Computed values

formula & symmetry & case & theory & remark & energy to exchange two nearby atoms [eV] \\
\hline
YB6 & Pm-3m & B and Y on each other's sites, charge: 0 & r2SCAN & ends as another defect, in which an exchanged atom lies far from the site that it was given & 11.01 \\